Ba5Sb4 (Cmce, no. 64), (001) face, thickness t = 4.5 Å; HSE; ionization potential: 2.90 eV
Cu2Ti3O (P4_132, no. 213), neutral oxygen self-interstitial, 24-atom supercell; r²SCAN; density of states within about 0.4 eV of the Fermi energy: 0.803 states/eV per atom
CdZn7Te8 (Cm), Al substituting for Zn (site 6 of 7), 1 in 21; HSE; theoretical max. energy gap near EF: 1.522 eV; theoretical gap between the highest occupied and lowest unoccupied levels: 0.000 eV
IrPtGe4 (I41/amd), (110) surface, 4.2 Å film; GGA-PBEsol; E_vac − EF: 4.59 eV
Ni5Pt2Pd (Cmmm, no. 65); PBEsol+DMFT; largest paramagnetic-state d-shell local moment at long times: 0.357 μB; maximum instantaneous local moment of a d shell: 1.060 μB; QP mass enhancement: 1.952
MnSe2O5 (C2/c, no. 15), (001) face, thickness t = 10.2 Å; r²SCAN; electron affinity: 3.03 eV
Ti7NbN8 (R-3m), Bi substituting for Ti (site 1 of 4), 3.57% Bi; r²SCAN; unit-cell parameter a: 3.030 Å; lattice parameter c: 59.51 Å; doped-site bond distance d_avg, averaged over the 6 nearest neighbours: 2.294 Å; ΔV/V (per-atom volumes): 2.313 %
Sn4Pt3 (R-3m, no. 166), lead at the tin position (7-fold site), Pb doping level: 25%; r²SCAN; density of states within about 0.4 eV of the Fermi energy: 0.331 states/eV per atom
Nb5TiGe3 (R3, no. 146); r²SCAN; enthalpy of formation: -0.06 eV atom⁻¹
CuO (P4_2/mmc, no. 131), silver at the copper position, sublattice concentration 1/16; BLYP (remark: doubtful: it includes the strain energy of another functional's geometry); substitution energy: 1.02 eV
MnBa2O4 (I4/mmm, no. 139), lead at the barium position, sublattice concentration 1/10; HSE12s (remark: not the ground state); density of states within about 0.4 eV of the Fermi energy: 0.054 states/eV per atom; spin polarisation near the Fermi level: 25.87 %; net magnetic moment of the simulation cell (spin only): 15 μB; largest local spin magnetic moment μ_spin: 2.857 μB
CoB2SnO6 (R-3, no. 148); optB88-vdW (remark: doubtful); theoretical max. energy gap near EF: 1.009 eV
CdPb4Te5 (C2/m, no. 12), (100) face, thickness t = 11.6 Å; r2SCAN-L (remark: doubtful: it includes the strain energy of another functional's geometry); surface energy per unit area: 0.38 J m⁻²
La3S4 (I-43d), C substituting for S, 1 in 16; r2SCAN+SOC (remark: doubtful: the average over energy may be far from the value at the Fermi level itself, and can even change the other way); density of states within about 0.4 eV of the Fermi energy: 0.555 states/eV per atom
Nb6RhAu (Pm-3), Hf substituting for Nb, 1 in 24; OFR2 (remark: doubtful: it includes the strain energy of another functional's geometry); substitution energy: -0.32 eV
ordered W0.25Mo0.75Ru (P-6m2, no. 187), (11-20) face, thickness t = 6.9 Å; r²SCAN; surface energy per unit area: 2.85 J m⁻²